Computed values

ordered Ga$_{0.625}$Al$_{0.375}$Sb$_{0.875}$As$_{0.125}$ (No. 6) by TPSS (remark: doubtful: it includes the strain energy of another functional's geometry) → energy of mixing from Ga5Al3Sb8 and Ga5Al3As8 in the Amm2 structure 18.25 meV/atom
ordered Ga$_{0.625}$Al$_{0.375}$Sb$_{0.5}$As$_{0.5}$ (No. 38) by LDA (remark: doubtful: it includes the strain energy of another functional's geometry) → energy of mixing from Ga5Al3Sb8 and Ga5Al3As8 in the Amm2 structure 29.84 meV/atom